First-principles data

tetragonal rubidium manganese trichloride (space group P4/mbm, no. 127) was studied in HSE06 hybrid DFT (remark: not the ground state), where its largest atomic spin magnetic moment equals 4.510 μB. When RbMnCl3 (phase not stated) is measured, the ordered moment is 3.9 μB (for Mn, 4.2 K, from (100)+(003)+(101) magnetic lines, neutron diffraction).
rhombohedral InNiF6 (10-10) (space group R-3, no. 148) (d_slab = 5.8 Å) was studied in DFT (PBEsol), where its largest atomic spin magnetic moment equals 1.885 μB.
Within r²SCAN+D3(BJ)-ATM, a neutral Rh vacancy in ScRhZn4 (space group F-43m) (24-atom cell) is found to have a largest atomic spin magnetic moment of 0.091 μB.
Within r²SCAN+rVV10, Ruddlesden-Popper Sr3Mn2O7 (remark: not the ground state) is found to have a largest atomic spin magnetic moment of 2.557 μB.
cubic LaU3As4 (space group Pm-3m, no. 221) was studied in HISS (remark: doubtful: the cells may be in different spin or electronic states, so their differences needn't come from the stated change), where its largest atomic spin magnetic moment equals 2.254 μB.
Within r2SCAN meta-GGA, the (100) surface of FeNi5Ga2 (space group I4/mmm) (3.7 Å film) is found to have a largest atomic spin magnetic moment of 3.321 μB.
Within GAM, Cr on the Al site (6-fold site) in θ-alumina (space group C2/m, no. 12) (1 of 12 replaced) (remark: doubtful: differences from other cells or methods may come from unequal k-meshes, smearings or other settings) is found to have a largest atomic spin magnetic moment of 2.969 μB.
Within r2SCAN meta-GGA, Y2MnSe4 (space group Fd-3m) is found to have a largest atomic spin magnetic moment of 4.499 μB.
monoclinic Cu4CoSi2S7 (space group C2, no. 5) was studied in MS1 (remark: not the ground state), where its largest atomic spin magnetic moment equals 2.376 μB.
Cs2ReFBr5 (space group I4mm) was studied in r²SCAN+D3(BJ)-ATM (remark: not the ground state), where its largest atomic spin magnetic moment equals 1.618 μB.
Within DFT (PBEsol), honeycomb layered Na3SbCo2O6 (010) (d_slab = 13.6 Å) is found to have a largest atomic spin magnetic moment of 2.550 μB.
orthorhombic MgVO3 (110) (space group Cmcm, no. 63) (d_slab = 9.3 Å) was studied in DFT-LDA, where its largest atomic spin magnetic moment equals 0.949 μB.